First-principles data

HSE06 + one-dimensional multiphonon theory predicts that vanadium (V, which isn't a vacancy) on Si's site in β-Si3N4 in P63/m (net spin 0 μB at charge +1 and 1 μB at charge 0) (remark: depends on where the coupling is taken; such values missed their lab check badly, and real capture can be far faster) has a direct MPE hole capture cross section at 300 K (initial charge 0) of 3.4e-19 cm², a direct MPE hole capture cross section at 150 K (initial charge 0) of 4.6e-19 cm², a direct MPE hole capture cross section at 450 K (initial charge 0) of 3.1e-19 cm², a direct multiphonon rate coefficient for hole capture at T = 300 K into the defect with initial charge q = 0 of 4e-12 cm³/s and a local Arrhenius activation energy of the cross-section for capturing a hole at charge 0, near 300 K of -0.01 eV.
r2SCAN+rVV10 gives the reaction Si-O + HF → Si-F + H-O of one molecule with one Si-O bond in a-SiO_x with x = 1.75 (simulation cell: Si40O70) (at one 1.63 Å bond picked as typical, with the attacked Si bonded to 3 O and 1 Si, and the leaving O to 2 Si at an angle of 147° to the bond, before the molecule comes) (remark: the glass is a bond-switching model) a q_Bader(attacked Si) of 2.40 e and a q_Bader(leaving O) of -1.64 e.
HSE06 on r2SCAN geometries gives an In atom (bonded to 5 O; 3.47 Å from the defect) at an O vacancy (charge +2; the missing O was bonded to 1 In and 2 Ga; nearest metals Ga at 2.3 Å, Ga at 2.3 Å, Ga at 2.6 Å, Ga at 2.8 Å and In at 3.1 Å) in non-crystalline In-Ga oxide of metal composition In:Ga = 1:1 (remark: such values missed their lab check, which had only other elements; a learned potential made the glass) a ¹¹⁵In nuclear quadrupole coupling constant (C_Q) of 221 MHz.
scalar-relativistic CCSD(T) predicts that an isolated neutral Ar–Mn atom pair (lowest electronic state found, relative to the separate atoms) (remark: not checked against measurements) has a pair interaction energy at an interatomic distance of 2 Å of 2.382 eV, a pair interaction energy at an interatomic distance of 2.2 Å of 1.403 eV, a pair interaction energy at an interatomic distance of 2.4 Å of 0.874 eV, a pair interaction energy at an interatomic distance of 2.6 Å of 0.557 eV, a pair interaction energy at an interatomic distance of 2.8 Å of 0.354 eV and a pair interaction energy at an interatomic distance of 3 Å of 0.220 eV.
HSE06 (relaxed in HSE06) gives interstitial H in amorphous In2O3 (mean over samples) (remark: a learned potential made the glass; not checked against measurements; the RPA puts such levels lower in energy) a (+1/-1) CTL below the CBM (minimum-energy site for each charge, hydridic H only at -1) of -1.35 eV.
ωB97M(2)//PBE0-D3(BJ) gives the gas-phase reaction TaCl4(NiPr2) → TaCl4 + NiPr2 (remark: not checked against measurements) a ΔH_diss(298 K) of the bond of 321.9 kJ mol⁻¹.
HSE06 on r2SCAN geometries gives an O atom (bonded to 3 In and 1 Zn; 2.88 Å from the defect) at an O vacancy holding one H (charge -1; as H on metal; the missing O was bonded to 3 In; nearest metals Ga at 1.6 Å, In at 2.1 Å, In at 2.1 Å, In at 2.2 Å and In at 3.9 Å) in amorphous indium gallium zinc oxide with an atomic ratio of In:Ga:Zn = 10:1:1 (remark: such values missed their lab check; a learned potential made the glass; it may ionize in a larger cell; metals trap two of the electrons, and in HSE06 such forms are almost never as stable as charge +1) a ¹⁷O NMR quadrupolar coupling parameter C_Q of 2.89 MHz.
RPBE//r2SCAN+rVV10 gives the ligand transfer F* + AlH(CH3)2 → H* + AlF(CH3)2, which hands H to a top Ga atom (originally bonded to 3 F and 2 O) on fluorinated β-Ga2O3(010), with 11.6 F per nm² (1.37 nm² cell) (remark: r2SCAN+rVV10 missed its lab check on barriers; a lower path may exist; the surface is metastable, as it has a lower form) an activation energy from the adsorbed state of 0.38 eV, an apparent activation barrier relative to the separated reactants of -1.18 eV, a backward barrier from the adsorbed product state of -0.10 eV and an overall activation energy with desorption included, taken as the largest climb from any state to a later one of 0.48 eV.